## W3Au (Pm-3n)
optB86b-vdW results
electronic density of states near the Fermi level (within about 0.4 eV): 0.699 states/eV per atom

## V4W5 (C2/m), (010) surface, 6.5 Å film
r²SCAN results
E_surf: 3.3 J m⁻²

## Cd4Zn4Te3S5 (Cm)
PET-MAD-S 1.6+D3(BJ) (machine-learned potential) results
aggregate shear-wave velocity V_S: 1.947 km/s
Debye temperature derived from elastic moduli: 222.2 K

## In4S3Se3 (Pm)
HSE06+D3(BJ) results
calculated minimum direct band gap: 1.281 eV
m_h* (harmonic average over directions): 0.605 mₑ

## InCuAgAu (P3m1), (11-20) face, 7.5 Å film
r²SCAN results
E_surf: 0.6 J m⁻²

## Heusler InAg2Dy, neutral vacant Dy site, 32-atom cell
PBEsol results
remark: doubtful: the cells may be in different spin or electronic states, so their differences needn't come from the stated change
electronic density of states near the Fermi level (within about 0.4 eV): 1.468 states/eV per atom
electron spin polarization in an energy window around E_F: -68.43 %

## ordered Sc2Ga2.5Al0.5 (P4/m)
r²SCAN results
lattice parameter a: 6.667 Å
lattice constant c: 4.171 Å

## plutonium trichloride (P63/m), (0001) face, 4.2 Å film
PBEsol results
remark: doubtful
WF: 5.4 eV

## Cu2Co5 (R-3m), (11-20) face, 4.9 Å film
r²SCAN+rVV10 results
WF: 4.6 eV

## HgAg4Ge2S7 (Cc), Si atom occupying a Ge lattice site (site 1 of 2), 1 in 4
HSE06 results
calculated max. energy gap near E_F: 1.702 eV
calculated energy gap between occupied and unoccupied states: 1.702 eV

## AlCuEr (P-62m)
r²SCAN results
magnetic moment per atom: 1.0 μB per atom
measured: saturation moment per atom = 2.42 μB (Fe2P type, printed per rare-earth atom)

## ZnMn2SnO6 (R3)
PBEsol results
maximum site-projected spin moment: 3.724 μB

## Ca6Ba (R-3)
AM05 results
electronic density of states near the Fermi level (within about 0.2 eV): 1.329 states/eV per atom

## PdSeS (P3m1)
HSE06+D3(BJ) results
electronic density of states near the Fermi level (within about 0.4 eV): 0.202 states/eV per atom

## K2ScSbTe4 (P2/m)
PBEsol results
arithmetic mean of the Voigt and Reuss shear moduli: 18.14 GPa
Young's modulus E in the Hill approximation: 45.49 GPa
ν_VRH: 0.254
speed of sound (longitudinal, polycrystalline): 3.411 km/s
aggregate shear-wave velocity V_S: 1.958 km/s
Debye temperature derived from elastic moduli: 201.6 K

## ordered Hg0.5Zn0.5Te (I-42d), (110) face, 6.7 Å film
HSE12s results
EA: 3.6 eV